Computed values

crystal & system & method & remark & result \\
\hline
bare anatase TiO2(101) & Ta atom (bonded to 5 Cl, and to O of the surface) of intact adsorbed TaCl5, coverage 0.86 per nm² & PBEsol ΔSCF on r2SCAN+rVV10 geometries & not checked against measurements; less sure for a transition metal in a compound & tantalum 4f7/2 core-electron binding energy shift (ΔCEBE) from Ta bonded to 5 Cl in gaseous TaCl$_5$ -1.67 eV \\
bare θ-TaN(0001), ending in Ta & surface Ta atom (bonded to H and 3 N, and to C and Si of the adsorbate; 0.1 Å above the adsorbate-free surface's top heavy atom) beside reacted SiMe2(NMe2)2 (split into C4H12NSi (on Ta) and C2H6N (on Ta)), at a coverage of 1.12/nm² & RPBE ΔSCF on r2SCAN+rVV10 geometries & its lab check passed, but had no case like this; the surface is metastable, as it has a lower form; other products may be lower & Ta 4f7/2 BE shift from the substrate signal -0.69 eV \\